Computed values

anatase TiO2 (I41/amd) with Ce on 6.25% of the Ti sites (1.8×10²¹ cm⁻³) (periodic array of neutral dopants, at the undoped r2SCAN lattice, no spin-orbit coupling) was studied in HSE06 on r2SCAN geometries (remark: not checked against measurements), where its electron–dopant scattering potential (rms matrix element × cell volume) for states 0.66 Å⁻¹ apart and 0.12 eV from the band edge equals 62 eV Å³.

Te-substituted GaAlAs2 (P-4m2, 6.25% of the As sublattice, dopant concentration 1.4×10²¹ cm⁻³) (ordered alloy phase, periodic dopants in the neutral charge state, undoped r2SCAN lattice vectors, spin-orbit effects omitted) was studied in TASK on r2SCAN geometries (remark: not checked against measurements), where its electron–dopant scattering potential (rms matrix element × cell volume) for states 1.11 Å⁻¹ apart and 0.00 eV from the band edge equals 15 eV Å³.

Ga-site-doped GaAs (F-43m) with 6.9×10²⁰ Hf atoms per cm³ (3.12% of that sublattice) (periodic dopants in the neutral charge state, lattice vectors of the r2SCAN-relaxed undoped host, spin-orbit effects omitted) was studied in TASK on r2SCAN geometries (remark: not checked against measurements), where its electron–dopant scattering potential (rms matrix element × cell volume) for states 0.96 Å⁻¹ apart and 0.42 eV from the band edge equals 52 eV Å³.

the Ia-3 phase of In2O3 with boron incorporated at 3.12% of its indium sites (9.5×10²⁰ dopants per cm³) (periodic supercell, dopant charge state q = 0, site next to 6 O, undoped r2SCAN cell parameters, site point group 1, SOC not included) was studied in HSE06 on r2SCAN geometries (remark: not checked against measurements; another form is close in energy, and other methods may prefer it), where its electron–dopant scattering potential (rms matrix element × cell volume) for states 0.62 Å⁻¹ apart and 1.21 eV from the band edge equals 77 eV Å³.